## YCd4SbS3O in Pmmm, orthorhombic
DFT (PBEsol) results
remark: doubtful: it includes the strain energy of another functional's geometry
alloy formation enthalpy from the P4/mmm parent compounds YCd4SbO4 and YCd4SbS4: 48.08 meV atom⁻¹